First-principles data

With rev-vdW-DF2, we obtain for the band of the symmetric Ge-H stretch of GeH2 bonded to Ge and Si (one mode per cell) at the reacting site after the step Ge2H6(g) → Ge2H5* + H* (at the two atoms of one dimer (bare Si and bare Si)) on H/Si(001)-(2×1) (fully covered apart from the reacting sites) (2.4 nm² supercell) (remark: not checked against measurements; the product may have lower forms) an IR intensity per cell with the field normal to the surface of 3.2 km/mol. Calculations on the third transition state for Si–O bond cleavage in Si(OH)F$_{2}$-OSiH$_{3}$ (SiO$_{2}$ cluster model) by H$_{3}$PO$_{4}$ in water (no further explicit waters, etchant at 1 mol/L, associative path; at this point: Si-O breaks) with ωB97M-V/SMD//B3LYP-D4 yield a Si-O Wiberg bond order (bond to the leaving group) of 0.25, a net atomic charge of the silicon centre from intrinsic atomic orbitals of 2.02 e and a leaving O atom charge (IAO) of -0.86 e. With r2SCAN ΔSCF, we obtain for a Ti atom (bonded to 5 N at 1.97 to 2.12 Å and 1 F at 2.37 Å; bonded to the added F; 2.2 Å into the electrode from the electrode's outer plane) at interstitial F (2.3 Å into the electrode from the electrode's outer plane) in a stack of monoclinic HfO2(010) between TiN(001) electrodes (remark: atoms' shifts narrowly missed their lab check; one small model of the interface; the stack has a lower, rebuilt form; includes a wider rearrangement of the stack; atoms move off their sites) a Ti 2p3/2 XPS peak position in binding energy (E$_{F}$ = 0, calibrated to one measured peak) of 454.77 eV and a shift in the titanium 2p binding energy from its average in the interior of the electrode in the structure without the defect of -0.32 eV. With LC-ωPBE-D3(BJ)/SMD//B3LYP-D4, we obtain for the aqueous cleavage of the Si-N bond of SiH(NH2)2-NHSiH3 (a cluster model of hydrogen-rich nitride or polysilazane) by water (helped by H3PO4) (3 further explicit waters, etchant at 1 mol/L, associative path) (remark: this method missed its lab check; probably overstates the barrier, as another protonated group would leave first; another of the molecules may react from a side branch more easily; ωB97M-V's Si-N barriers are far below those from measured etch rates) a Gibbs free energy of activation ΔG‡ at 25 °C for the greatest climb from the reactants or any previously reached minimum of 50.9 kJ/mol and a log10 k (Eyring, per bond, k in s⁻¹, 25 °C, 1 M etchant) of 3.9.